Calculated properties

Q: What does PBE0-D3(BJ)/SMD//B3LYP-D4 give for Si-Si bond cleavage in SiH(SiH<sub>3</sub>)<sub>2</sub>-SiH<sub>3</sub> (a cluster model of silicon) by HF in aqueous solution (reactants plus 6 explicit H2O, etchant conc. 1 M, direct non-adduct route) (remark: this method missed its lab check; the change with temperature is unreliable)?
A: The log10 of the per-bond transition state theory rate in s⁻¹ at 80 °C in 1 M etchant is -7.5.

Task: estimate the RPBE at r2SCAN's lattice result for Be on Ga's site next to P on N's site in wurtzite GaN (P63mc) (charge 0, Cs symmetry, local vibrational mode: the 3rd highest of 6, mostly of atoms other than the defect's Be, in a phonon gap) (remark: its lab check passed, but had no case like this).
Answer: harmonic vibrational frequency 438 cm-1

Task: estimate the rev-vdW-DF2 result for HCOOH on Rh(211) with 1.7 preadsorbed MeCp ligands per nm² (supercell area of 1.78 nm²) (remark: the layer has a lower arrangement that the search missed).
Answer: net Bader charge of the adsorbate -0.06 e, work function shift upon adsorption -0.16 eV and highest harmonic wavenumber of the adsorbate 2992 cm-1

Q: What does r2SCAN meta-GGA give for a Zn atom (bonded to 4 O; 3.34 Å from the defect) at interstitial H (charge -1; as H on metal; nearest metals Zn at 1.7 Å, Zn at 2.0 Å, In at 2.0 Å, In at 2.8 Å and Zn at 3.3 Å) in In-Zn-O in the amorphous phase (In:Zn at. ratio 1:2) (remark: such values missed their lab check; a learned potential made the glass; it may ionize in a larger cell; usually not the lowest form at this charge)?
A: The electric quadrupole interaction constant C_Q(⁶⁷Zn) is 13.1 MHz and the asymmetry parameter η of the electric field gradient tensor is 0.88.

Task: estimate the LAK on r2SCAN geometries result for a Zn atom (bonded to 4 O; 2.96 Å from the defect) at an O vacancy holding one H (charge -1; as H on metal; the missing O was bonded to 2 Ga and 1 Zn; nearest metals Ga at 1.4 Å, Zn at 1.9 Å, Ga at 2.3 Å, Ga at 3.0 Å and Zn at 3.4 Å) in a-InGaZnO<sub>4</sub> (remark: such values missed their lab check; a learned potential made the glass; it may ionize in a larger cell; metals trap two of the electrons, and in HSE06 such forms are almost never as stable as charge +1).
Answer: electric quadrupole interaction constant C_Q(⁶⁷Zn) 18.9 MHz

Task: estimate the harmonic transition-state theory on r2SCAN+rVV10//rev-vdW-DF2 result for the reaction C2* → 2 C* on Al/Ru-terminated RuAl(110) (remark: the same calculation in rev-vdW-DF2 missed its lab check on barriers; the slab's lower magnetic state isn't used).
Answer: log10(k<sub>f</sub>/s⁻¹) at 200 °C 1.3, log10(k<sub>f</sub>/s⁻¹) at 300 °C 3.4, log10(k<sub>f</sub>/s⁻¹) at 400 °C 4.8 and log10 of the backward rate constant in site⁻¹ s⁻¹ at 300 °C and unit coverages -5.6

Task: estimate the HSE06 hybrid DFT result for a vacancy of S in zinc-blende ZnS (F-43m) (net spin 0 μB at charge +2 and 1 μB at charge +1) (remark: one charge is never the lowest (negative U); such values missed their lab check).
Answer: 0 K emission peak width (FWHM) for capture of a CBM electron by the +2 charge state 0.24 eV and full width at half maximum of the emission band at 0 K for hole capture at charge +1 0.31 eV

Q: What does RPBE give for Cl diffusion along the Σ13 (320)[001] symmetric tilt grain boundary in fcc Cu (remark: the same calculation in r2SCAN missed its lab check)?
A: The segregation energy from the energetically most favorable site in bulk copper (negative if exothermic) is -1.11 eV.